Formula & Space group & System & Method & Remark & Result \\
\hline
rhombohedral Ga$_2$SnI$_6$ & No. 146 & - & r2SCAN+D3(BJ) & - & heat of formation -0.8 eV/atom \\
orthorhombic Ag$_2$CdPbS$_2$Se$_2$ & No. 42 & - & SevenNet-l3i5 (machine-learned potential) & without LO-TO splitting & highest optical phonon frequency at Γ 246 cm-1 \\
hexagonal NaAgF$_2$ & No. 194 & - & r²SCAN & - & heat of formation -2.1 eV/atom \\
rhombohedral ScAlNAs & No. 160 & - & rev-vdW-DF2 & doubtful: it includes the strain energy of another functional's geometry & heat of formation -0.8 eV/atom \\
K4H2SeSI2 & Pm & - & r2SCAN+D3(BJ)-ATM & - & hole effective mass m$_h$* harmonically averaged over directions 1.616 m₀; largest normal-mode wavenumber at the simulation cell's Brillouin-zone center 2648 cm-1; ΔH$_{mix}$ relative to K$_2$HSI (P21/m) and K$_2$HSeI (P21/m) 1.363 meV/atom \\
rhombohedral ordered MgS$_{0.8}$Se$_{0.2}$ & No. 160 & - & revTPSS & - & calculated energy band gap 3.0 eV \\
MgZnSi2P4 & Cm & - & LDA & - & electron effective mass 0.37 m₀ \\
Co6In2CN & Fm-3m & - & PBEsol+SOC & doubtful: it includes the strain energy of another functional's geometry & ΔH$_{mix}$ relative to Co$_3$InN (Pm-3m) and Co$_3$InC (Pm-3m) 14.65 meV/atom \\
tetragonal PdPtNi$_2$GeSi & No. 99 & ε_[110] = -0.8%, uniaxial & PBEsol & - & electronic density of states near the Fermi level (within about 0.2 eV) 0.177 states/eV per atom; strain energy 0.651 meV/atom; longitudinal stress in uniaxial tension (+) or compression (−) -2.012 GPa \\
monoclinic Na$_2$HOCl & No. 11 & - & r²SCAN & - & electron effective mass 0.44 m₀ \\
monoclinic Cd$_3$In$_2$GaP$_3$Se$_3$ & No. 8 & (010) biaxial strain, ε = +1.6% & HSE06 & - & cell volume per atom 27 Å3/atom \\
rhombohedral K$_2$PbSeSO$_8$ & No. 160 & - & r2SCAN+rVV10 & doubtful: the cell and its end members may not have kept one structure & ΔH$_{mix}$ relative to K$_2$PbS$_2$O$_8$ (R-3m) and K$_2$PbSe$_2$O$_8$ (R-3m) 4.186 meV/atom \\
triclinic AgZn$_2$I$_5$ & No. 1 & - & MACE-MPA-0+D3(BJ) (machine-learned potential) & - & θ$_D$ from the mean sound velocity 113.9 K \\
rhombohedral AuBiS$_2$ & No. 166 & +1.5% (0001) biaxial strain, out-of-plane dimension fixed & N12 & - & lowest zone-center optical phonon frequency (negative if imaginary) 34.05 cm-1; average ε$_∞$ 8.761; n$_∞$ (orientational average) 2.960 \\
monoclinic Cu$_3$AlNi$_2$O$_6$ & No. 12 & - & PET-OMat-S (machine-learned potential) & - & transverse wave speed c$_T$ in a polycrystalline solid 3.139 km/s; θ$_D$ from the mean sound velocity 473.8 K \\
rhombohedral LaNiZnGa & No. 160 & - & HSE06 & - & heat of formation -0.5 eV/atom \\